{"compound": "CsBeBr3", "space_group": "C2/m", "system": "Se substituting for Br (5-fold site), 1 in 24", "method": "DFT (r2SCAN)", "substitutional energy [eV]": 2.5}
{"compound": "Ag1 Al3 Ti2", "space_group": "P3m1", "system": "Mn atom occupying a Ti lattice site (MnTi) (site 2 of 2), substituted fraction x = 1/8", "method": "hybrid DFT (HSE06)", "remark": "doubtful: the cells may be in different spin or electronic states, so their differences needn't come from the stated change", "substitutional energy [eV]": 0.3}